DFT results

Task: estimate the DFT (r2SCAN) result for L12 CoPt3.
Answer: nearest neighbours (Co–Pt) 2.74 Å